{"formula": "ordered Hf₀.₅Ti₀.₅Se₁.₅Te₀.₅", "sg": "P2₁/m", "case": "Sb atom occupying a Ti lattice site (SbTi), 1 of 4 replaced", "xc": "DFT-r2SCAN", "remark": "doubtful: it includes the strain energy of another functional's geometry", "ΔE_sub [eV]": 3.04}